First-principles data

Within DFT-PBEsol, cubic Cs3ReH6 (Fm-3m) is found to have a formation energy of -0.06 eV per atom. monoclinic AgCd2InSe4 (Cm) was studied in DFT-r2SCAN, where its formation energy equals -0.62 eV per atom.